Calculated properties

Formula & Symmetry & Functional & Density of states within about 0.4 eV of the Fermi level [states/eV per atom] & Energy of mixing from BaMo3Se3 and BaW3Se3 in the P63/m structure [meV/atom] \\
\hline
BaMo2WSe3 & P21/m & PBEsol & 0.466 & -1.877 \\